Calculated properties

compound	system	functional	remark	result
thermal ALD of Mo on Mo(111) from MoH2Cp2, then N2H4	doses: 10 Pa for 2 s then 100 Pa for 10 s, with 5 s purges	a mean-field microkinetic model on RPBE//rev-vdW-DF2 (worse than guessing on published processes)	this model missed its lab check; the precursor already loosens a ligand as it lands; the model has no sink for the precursor's carbon, so any that stays limits growth; saturation is unsure, as dense layers rebuild the surface; no growth of Mo, with solid C favoured; that may be false, as this functional puts deposition too far uphill	net Mo loading per cycle at T = 100 °C 0.0067 atoms/nm²; net Mo loading per cycle at T = 200 °C 0.00 atoms/nm²
thermal ALD of MoSi2 on Mo/Si-terminated tetragonal MoSi2(110) from MoO2Cl2, then Si3H8	doses: 10 Pa for 2 s then 100 Pa for 10 s, with 5 s purges	a mean-field microkinetic model on rev-vdW-DF2 (worse than guessing on published processes)	this model missed its lab check; some by-products' volatility is assumed; no growth of MoSi2, with solid SiO2 favoured; that may be false, as this functional puts deposition too far uphill; not yet steady	net Mo loading per cycle at T = 200 °C 0.030 atoms/nm²; net Si loading per cycle at T = 200 °C 0.059 atoms/nm²